Calculated properties

At the GGA-PBEsol level, ZnCd₂Ge₃As₆ (C2, monoclinic) shows an atomic volume of 24.2 Å³ per atom.
At the AM05 level, ZnAsP (I2₁2₁2₁, orthorhombic) shows an atomic volume of 19.4 Å³ per atom.